Calculated properties

| crystal | symmetry | method | atomic volume [Å3/atom] |
|---|---|---|---|
| MgPt2AuO6 | Cmmm | r2SCAN | 12 |
| CuTa4Te4Se4 | F-43m | r2SCAN | 25 |
| TlGaSiO4 | P31c | r2SCAN | 15 |
| InHf3F15 | R-3c | r2SCAN | 12 |
| TlNbV2O8 | Pnma | r2SCAN | 15 |
| CdInAlTeSe3 | P1 | r2SCAN+rVV10 | 29 |
| NaCu2TeCl8 | P-1 | r2SCAN+rVV10 | 24 |
| FrAgZrSe3 | Cmcm | r2SCAN+rVV10 | 28 |
| SrPtCu | Imma | r2SCAN | 19 |
| BaZn5 | Pnma | r2SCAN | 20 |
| Ag2InSnSe4 | Pmn21 | r2SCAN+rVV10 | 28 |
| Ba2Cu2FeF12 | P-1 | r2SCAN+U | 13 |